Calculated properties

monoclinic ordered InP0.5Sb0.5 (Cm, No. 8) was studied in HISS, where its computed band-gap energy equals 0.77 eV.
trigonal Cs3RbNa2As2 (P3m1, No. 156) was studied in DFT (r2SCAN), where its calculated density equals 3.570 g/cm3, its ⟨dNN⟩ equals 3.416 angstrom, its cell length a equals 5.439 angstrom, its cell parameter along the c axis equals 12.34 angstrom and its avg. NN distance at the As site (3 neighbors) equals 3.140 angstrom.
Within DFT (r2SCAN), tetragonal Mg2CdZnO4 (P-4m2, No. 115) (+1% strain along [001], no Poisson relaxation) is found to have a ⟨dNN⟩ of 2.009 angstrom, a min. O–1NN distance of 1.980 angstrom and a longest O bond length in the first coordination shell of 2.194 angstrom.
Within DFT (r2SCAN), Ca2AuBi (Fm-3m) (-1.5% biaxial strain in the (001) plane) is found to have a lowest optical phonon frequency at Γ (imaginary shown as negative) of 35.32 cm-1.